Computed values

Q: What does DD-PBE0 on HSE06 geometries give for a Mg–S defect pair (Mg$_{\mathrm{Ga}}$–S$_{\mathrm{O}}$) in beta-Ga$_2$O$_3$ (charge 0, spin 1/2, on the O site with 3 Ga at a mean 1.91 Å and the Ga site with 6 O at a mean 2.00 Å, about C1 symmetry, nucleus: O with 3 Ga at 1.88 to 2.04 Å, 2.49 Å from the atom with the most spin) (remark: this charge is never the stable one)?
A: The isotropic ¹⁷O hyperfine constant A$_{iso}$ is -91.1 MHz, the uniaxial hyperfine constant b of the oxygen-17 nucleus (A∥ = a + 2b) is -43.0 MHz, the e²qQ/h for ¹⁷O is 3.74 MHz and the Voronoi spin population of the atom is 0.259 electrons.

Task: estimate the r2SCAN on HSE06 geometries result for a C–W defect pair (C$_{\mathrm{O}}$–W$_{\mathrm{Hf}}$) in monoclinic HfO$_2$ (charge -2, spin 1, on the O site with 4 Hf at a mean 2.20 Å, about C1 symmetry, nucleus: O with 3 Hf at 2.10 to 2.23 Å and 1 W at 2.17 Å, 2.17 Å from the atom with the most spin) (remark: in a test radical the isotropic part was over 25% off the all-electron value).
Answer: isotropic ¹⁷O hyperfine constant A$_{iso}$ -4.37 MHz and uniaxial hyperfine constant b of the oxygen-17 nucleus (A∥ = a + 2b) -2.19 MHz

Task: estimate the r2SCAN on HSE06 geometries result for a N–Si defect pair (N$_{\mathrm{O}}$–Si$_{\mathrm{Al}}$) in α-Al$_2$O$_3$ (charge -1, spin 1/2, about C1 symmetry, nucleus: O with 1 Si at 1.76 Å and 3 Al at 1.88 to 2.07 Å, 1.76 Å from the atom with the most spin, mean of 2 alike) (remark: this charge is never the stable one; in a test radical the isotropic part was over 25% off the all-electron value).
Answer: isotropic ¹⁷O hyperfine constant A$_{iso}$ -103 MHz and uniaxial hyperfine constant b of the oxygen-17 nucleus (A∥ = a + 2b) -7.67 MHz

Q: What does HSE give for a F–Ge defect pair (F$_{\mathrm{O}}$–Ge$_{\mathrm{Zr}}$) in monoclinic ZrO$_2$ (space group P2$_1$/c) (charge 0, spin 1/2, on the O site with 3 Zr at a mean 2.09 Å, about C1 symmetry, nucleus: O with 1 Ge at 1.83 Å and 2 Zr at 2.07 to 2.17 Å, 1.83 Å from the atom with the most spin) (remark: this charge is never the stable one)?
A: The isotropic ¹⁷O hyperfine constant A$_{iso}$ is -44.2 MHz, the uniaxial hyperfine constant b of the oxygen-17 nucleus (A∥ = a + 2b) is -11.7 MHz, the e²qQ/h for ¹⁷O is -4.01 MHz, the η$_Q$ is 0.24, the Voronoi spin population of the atom is 0.068 electrons and the PAW-sphere s spin population of the atom is 0.005 electrons.